Simulation summary

formula; symmetry; method; ΔE_f [eV atom⁻¹]
tetragonal Y2MgRh4As3; P-4m2; DFT-r2SCAN; -0.97
tetragonal LaCu6Ge2; P4/mmm; DFT-r2SCAN; -0.27
hexagonal Hf4AuInN2; P-6m2; DFT-r2SCAN; -1.17
trigonal NaTlPaCl6; P-31c; r2SCAN+rVV10; -2.02